formula	space group	case	theory	energy of cleavage [J/m2]
Sr2SeBr2	R-3m	two-dimensional crystal, 3-layer	vdW-DF-C09	0.2
YSI	Pmmn	two-dimensional crystal, 1L nanosheet	SevenNet-0+D3(BJ) (machine-learned potential)	0.2
ordered SnS1.6Se0.4	C2/m	two-dimensional crystal, 2-layer	r2SCAN+D3(BJ)-ATM	0.2
InPbClI2	Cmcm	two-dimensional crystal, 3-layer	r2SCAN+rVV10	0.4
ordered W0.4Mo0.6SSe	Cm	two-dimensional crystal, 1L nanosheet	r2SCAN+rVV10	0.4
KOsOBr4	C2/m	two-dimensional crystal, 1L nanosheet	rVV10	0.3
titanium dichloride	Fmm2	two-dimensional crystal, 3-layer	MACE-MPA-0+D3(BJ) (machine-learned potential)	0.4
ZrSSe	Pmn2_1	two-dimensional crystal, 2-layer	PET-OMat-S+D3(BJ) (machine-learned potential)	0.4
ZrSn2Se6	R-3	two-dimensional crystal, 3-layer	HSE06+D3	0.2
ordered Hf0.5Zr0.5S2	C2/m	two-dimensional crystal, 2-layer	MACE-MPA-0+D3(BJ) (machine-learned potential)	0.4
InSiS3	P-31m	two-dimensional crystal, 2-layer	r2SCAN+D3(BJ)	0.3
Sb2AsSe2	C2/m	two-dimensional crystal, 1L nanosheet	r2SCAN+D3(BJ)	0.5
PdSnS4	P2/m	two-dimensional crystal, 1L nanosheet	HSE06+D3	0.3
ordered BiSbSe1.5Te1.5	P2/m	two-dimensional crystal, 2-layer	HSE06+D3	0.3
SnPtS3Se	Cm	sheet, 3 layers	r2SCAN+D3(BJ)	0.4
CaOBr	C2/m	two-dimensional crystal, 2-layer	r2SCAN+D3(BJ)	0.2
InSbS2Se	P2_1/m	two-dimensional crystal, 2-layer	PET-MAD-S 1.6+D3(BJ) (machine-learned potential)	0.5
NbSe2Br2	C2/m	sheet, 1 layer	rVV10	0.3
Cr3CoTe8	C2/m	two-dimensional crystal, 2-layer	r2SCAN+rVV10	0.5
ordered Zr0.5Ti0.5I2	Cm	two-dimensional crystal, 1L nanosheet	MACE-MPA-0+D3(BJ) (machine-learned potential)	0.3
ZrPt4S5Se5	Cm	sheet, 2 layers	r2SCAN+D3(BJ)-ATM	0.3
Ga2SnI6	R3	two-dimensional crystal, 4-layer	rVV10	0.3
NiI3	R-3	sheet, 2 layers	rVV10	0.4
silicon monotelluride	C2	two-dimensional crystal, 3-layer	HSE06+D3	0.2